First-principles data

Cu2GeSe3 (copper germanium selenide) (Cmc21) | HSE06 | calculated smallest direct gap: 0.766 eV | hole mass (harmonic mean over directions): 0.456 m_e [expt.: Cu2GeSe3 (Imm2): band gap = 0.78 eV (direct), hole mass = 0.4 m_e]
CuAgIn2S2Se2 (P1) | evGW0@r²SCAN | calculated band gap: 0.39 eV
MgCdZn2Te4 (R3m) | PET-MAD-S 1.6 (machine-learned potential) | volume: 31.4 Å³ per atom
Ca3AlO (Pm-3m), at the lattice parameters of Ca3InO | v2-sregTM | density of states within about 0.2 eV of the Fermi level: 0.697 states/eV per atom
BaSrHf3Se8 (Cm) | HLE17 | hole mass (harmonic mean over directions): 1.777 m_e
GeBiF5 (C2/c) | SevenNet-0 (machine-learned potential) (remark: without LO-TO splitting) | highest zone-center phonon frequency: 506 cm⁻¹
NbTe2Br2 (P-1) | rVV10 | lowest optical phonon at the zone centre (negative if imaginary): 55.66 cm⁻¹
Y2HfTi3Ir4 (C222), -1.6% [100] uniaxial strain | r²SCAN | density of states within about 0.2 eV of the Fermi level: 0.955 states/eV per atom | energy relative to the unstrained cell: 2.355 meV/atom | uniaxial stress, positive in tension: -2.176 GPa